Ca$_{2}$AlNbO$_{6}$ (space group Fm$\bar{3}$m, #225) | vdW-DF2 | elastic constant C44: 98.88 GPa | Poisson's ratio (Hill average): 0.258 | longitudinal speed of sound in a polycrystal: 8.449 km/s | transverse speed of sound in a polycrystal: 4.826 km/s | elastic Debye temperature: 698.5 K
Ca$_{2}$SnO$_{4}$ (space group I4/mmm, #139), under 16 GPa pressure | PET-MAD-S 1.6 (machine-learned potential) | elastic constant C44: 60.59 GPa | Poisson's ratio (Hill average): 0.317 | longitudinal speed of sound in a polycrystal: 7.913 km/s | transverse speed of sound in a polycrystal: 4.094 km/s | elastic Debye temperature: 588.4 K
ZrHfCrC (space group P$\bar{6}$m2, #187) | SevenNet-l3i5 (machine-learned potential) | elastic constant C44: 31.40 GPa | Poisson's ratio (Hill average): 0.375 | longitudinal speed of sound in a polycrystal: 4.583 km/s | transverse speed of sound in a polycrystal: 2.051 km/s | elastic Debye temperature: 275.8 K
BaFeSO$_{6}$ (space group P312, #149) | DFT-r2SCAN | elastic constant C44: 42.00 GPa | largest spin moment on one atom: 1.798 μB | Poisson's ratio (Hill average): 0.303 | longitudinal speed of sound in a polycrystal: 6.558 km/s | transverse speed of sound in a polycrystal: 3.485 km/s | elastic Debye temperature: 498.8 K